Calculations on C on As's site in CuAu-I ordered InGaAs2 (P-4m2) (In and Ga in alternate (001) planes (the real alloy is mostly random), charge -1, atom: Ga with 1 C at 2.03 Å and 3 As at 2.54 to 2.57 Å, 2.0 Å from the defect) with r2SCAN ΔSCF (remark: such values missed their lab check, which had only other elements; one k-point can split like atoms by about 0.3 eV) yield a Ga 2p binding energy shift with respect to the pristine bulk of -0.36 eV, an initial-state Ga 2p binding-energy shift with respect to the pristine crystal of -0.41 eV and a core-hole screening component of the gallium 2p XPS chemical shift vs. the defect-free crystal of 0.05 eV.

With r2SCAN ΔSCF, we obtain for a Ga atom (neighbours O at 1.87, 1.89 and 1.91 Å; H at 1.56 Å; nearest metal In at 2.91 Å; 1.53 Å from the defect) at an O vacancy holding one H (charge +1; as H on metal; the missing O was bonded to 1 Ga and 2 Zn; nearest metals Ga at 1.5 Å, Zn at 2.0 Å, Zn at 2.6 Å, Ga at 2.9 Å and Ga at 2.9 Å) in amorphous InGaZnO4 (cooled at 3 K/ps) (remark: not checked against measurements; a learned potential made the glass; includes a lasting rearrangement of the glass; without the cell's charged background, about 0.2 eV higher per unit of positive charge) a Ga 2p core-level shift (CLS) from the mean Ga binding energy in the pristine film of 0.05 eV.

Calculations on a Ga atom (with a share of the trapped electrons; neighbours O at 1.88, 1.89 and 1.92 Å; nearest metal Ga at 2.59 Å; 1.58 Å from the defect) at an O vacancy (charge 0; the missing O was bonded to 2 Ga and 2 Zn; nearest metals Ga at 1.4 Å, Ga at 1.6 Å, Zn at 2.1 Å, Zn at 2.6 Å and Ga at 3.4 Å) in amorphous gallium zinc oxide with an atomic Ga:Zn ratio of 2:1 with LAK ΔSCF on r2SCAN geometries (remark: not checked against measurements; a learned potential made the glass) yield a Ga 2p core-level shift (CLS) from the mean Ga binding energy in the pristine film of -0.45 eV.

With LAK ΔSCF on r2SCAN geometries, we obtain for a Ga atom (with a share of the trapped electrons; neighbours O at 1.83, 1.90 and 1.99 Å; nearest metal In at 2.57 Å; 2.92 Å from the defect) at interstitial H (charge -1; as a hydroxyl; nearest metals Zn at 2.4 Å, Zn at 2.5 Å, Zn at 2.8 Å, In at 2.9 Å and Ga at 2.9 Å) in amorphous In-Ga-Zn-O (In:Ga:Zn = 1:3:2) (remark: not checked against measurements; a learned potential made the glass; metals trap two of the electrons, and in HSE06 such forms are almost never as stable as charge +1; without the cell's charged background, about 0.2 eV higher per unit of positive charge) a Ga 2p core-level shift (CLS) from the mean Ga binding energy in the pristine film of -0.57 eV.

With r2SCAN ΔSCF, we obtain for a Ga atom (with a share of the trapped electrons; neighbours O at 1.83, 1.83 and 1.93 Å; nearest metal Zn at 2.64 Å; 1.58 Å from the defect) at an O vacancy (charge 0; the missing O was bonded to 1 Ga and 3 Zn; nearest metals Ga at 1.6 Å, Zn at 1.6 Å, Zn at 1.9 Å, Zn at 2.5 Å and Zn at 3.3 Å) in amorphous In-Ga-Zn-O (In:Ga:Zn = 1:3:6) (remark: not checked against measurements; a learned potential made the glass) a Ga 2p core-level shift (CLS) from the mean Ga binding energy in the pristine film of -0.36 eV.

Calculations on a Ga atom (neighbours O at 1.80, 1.83, 1.87 and 1.92 Å; nearest metal Ga at 2.93 Å; 1.91 Å from the defect) at an O vacancy (charge +2; the missing O was bonded to 1 In and 2 Ga; nearest metals Ga at 1.7 Å, Ga at 1.9 Å, In at 2.2 Å, In at 3.2 Å and Ga at 3.5 Å) in amorphous In-Ga oxide (In:Ga = 1:2) with LAK ΔSCF on r2SCAN geometries (remark: not checked against measurements; a learned potential made the glass; without the cell's charged background, about 0.2 eV higher per unit of positive charge) yield a Ga 2p core-level shift (CLS) from the mean Ga binding energy in the pristine film of 0.35 eV.

With r2SCAN ΔSCF on HSE06 geometries, we obtain for a Ga atom (bonded to 6 O at 1.94 to 2.10 Å; 7.0 Å into the β-Ga2O3 from the interface) in a stack of amorphous SiO2 on β-Ga2O3(-201) (remark: atoms' shifts narrowly missed their lab check; one small model of the interface) a ΔE$_{B}$(Ga 2p) relative to the average inside β-Ga$_{2}$O$_{3}$ of -0.08 eV.

Calculations on the metal atom (of those within 4 Å) whose 1s level changes most at interstitial H (charge +1) in amorphous In-Ga oxide (In:Ga = 3:1) with LAK ΔSCF on r2SCAN geometries (remark: not checked against measurements; a learned potential made the glass; without the cell's charged background, about 0.2 eV higher per unit of positive charge; some sites aren't minima in HSE06; some sites include a lasting rearrangement of the glass) yield a mean shift in Ga 2p core-electron binding energy (ΔCEBE) across 4 sites where the atom is gallium, measured from that element's average in the defect-free film of 0.22 eV, a minimum Ga 2p core-level shift (CLS) across 4 Ga sites, referenced to the mean Ga binding energy in the defect-free film of 0.00 eV and a maximum ΔE$_{B}$(Ga 2p) over 4 Ga-occupied sites, referenced to the mean for Ga in the defect-free film of 0.46 eV.

With HSE06 ΔSCF on r2SCAN geometries, we obtain for a Ga atom (neighbours O at 1.80, 1.83, 1.87 and 1.91 Å; nearest metal In at 2.93 Å) in amorphous In-Ga-Zn-O (In:Ga:Zn = 4:2:3) (non-defective cell, melt-quench realization 6) (remark: not checked against measurements; a learned potential made the glass) a Ga 2p core-level shift (CLS) from the mean Ga binding energy in the pristine film of 0.10 eV.

Calculations on Mg$_\text{Ga}$ in zincblende GaAs (F$\bar{4}$3m, No. 216) (charge -1, atom: Ga with 4 As at 2.42 to 2.47 Å, 4.0 Å from the defect) with HSE06 ΔSCF on r2SCAN geometries (remark: such values missed their lab check, which had only other elements; one k-point can split like atoms by about 0.3 eV) yield a Ga 2p binding energy shift with respect to the pristine bulk of -0.28 eV.

With LAK ΔSCF on r2SCAN geometries, we obtain for a Ga atom (neighbours O at 1.87, 1.92, 1.94, 1.95 and 2.02 Å; nearest metal Zn at 2.99 Å; 2.47 Å from the defect) at interstitial H (charge +1; as a hydroxyl; nearest metals Ga at 2.5 Å, Zn at 2.5 Å, Zn at 2.6 Å, Zn at 2.7 Å and In at 2.8 Å) in amorphous In-Ga-Zn-O (In:Ga:Zn = 1:1:4) (remark: not checked against measurements; a learned potential made the glass; without the cell's charged background, about 0.2 eV higher per unit of positive charge) a Ga 2p core-level shift (CLS) from the mean Ga binding energy in the pristine film of 0.24 eV.

Calculations on a Ga atom (with a share of the trapped electrons; neighbours O at 1.88, 1.94 and 1.95 Å; nearest metal Ga at 2.41 Å; 3.75 Å from the defect) at interstitial H (charge -1; as a hydroxyl; nearest metals Ga at 2.2 Å, Ga at 2.7 Å, Ga at 3.0 Å, Ga at 3.2 Å and Ga at 3.3 Å) in a-Ga$_{2}$O$_{3}$ with r2SCAN ΔSCF (remark: not checked against measurements; a learned potential made the glass; metals trap two of the electrons, and in HSE06 such forms are almost never as stable as charge +1; includes a lasting rearrangement of the glass; without the cell's charged background, about 0.2 eV higher per unit of positive charge) yield a Ga 2p core-level shift (CLS) from the mean Ga binding energy in the pristine film of -0.72 eV.